Simulation summary

Compound, Symmetry, Case, Theory, Remark, Result
ordered W0.25Mo0.75Se1.25Te0.75, P3m1, -, GLLB-SC, -, hole mass (harmonic mean over directions) 1.400 m_e
scandium indium selenide ScInSe3, Cm, -, r2SCAN+rVV10, -, hole mass (harmonic mean over directions) 0.470 m_e
lithium niobite (LiNbO2), -, under biaxial strain of +3% in the (0001) plane, r2SCAN, -, "hole mass (harmonic mean over directions) 0.592 m_e; energy relative to the unstrained cell 27.95 meV/atom; mean in-plane stress, positive in tension 15.26 GPa"
SiWO5, I4mm, external pressure of 3 GPa, PBE, doubtful, hole mass (harmonic mean over directions) 1.382 m_e
scandium indium aluminum oxide ScInAl2O6, R3, uniaxially strained by -3% along [0001], PBE, -, "hole mass (harmonic mean over directions) 0.943 m_e; energy relative to the unstrained cell 6.549 meV/atom; uniaxial stress, positive in tension -6.417 GPa"
CsH2SbO4, P21, under biaxial strain of -1.5% in the (001) plane, PBE+D3, doubtful, hole mass (harmonic mean over directions) 7.736 m_e
Pb2ZrTiO6, I4/m, +3% biaxial strain in the (001) plane, PBEsol, -, "hole mass (harmonic mean over directions) 0.603 m_e; energy relative to the unstrained cell 19.75 meV/atom; mean in-plane stress, positive in tension 7.954 GPa"
BaHgF4, R-3m, -, rev-vdW-DF2, doubtful, hole mass (harmonic mean over directions) 2.507 m_e
ordered InGa0.5Al0.5O3, R3, under biaxial strain of +1.5% in the (11-20) plane, PBEsol, doubtful, hole mass (harmonic mean over directions) 1.775 m_e
CdPbSeTe, P3m1, -, r2SCAN, -, hole mass (harmonic mean over directions) 0.519 m_e
barium zirconium oxide Ba3Zr2O7, I4/mmm, +1.5% shear deformation between [110] and [001], optB88-vdW, -, hole mass (harmonic mean over directions) 1.369 m_e; energy relative to the unstrained cell 0.568 meV/atom; shear stress 0.725 GPa
In3Al2GaP3As3, Cm, -, PBEsol, -, hole mass (harmonic mean over directions) 0.156 m_e